calcium chloride in Fm-3m, (111) facet, 11.5-Å-thick slab
functional: PBEsol
ionization energy: 7.30 eV